reduced-density amorphous InGaZnO4 (ρ = 5.24 g cm⁻³), In atom (bonded to 6 O; 3.64 Å from the defect) at an O vacancy holding one H (charge -1; as H on metal; the missing O was bonded to 1 In, 2 Ga and 1 Zn; nearest metals Zn at 1.6 Å, In at 2.0 Å, Ga at 2.3 Å, In at 3.2 Å and Ga at 3.4 Å) by LAK on r2SCAN geometries (remark: such values missed their lab check, which had only other elements; a learned potential made the glass; it may ionize in a larger cell; metals trap two of the electrons, and in HSE06 such forms are almost never as stable as charge +1) → quadrupole coupling C_Q of ¹¹⁵In 266 MHz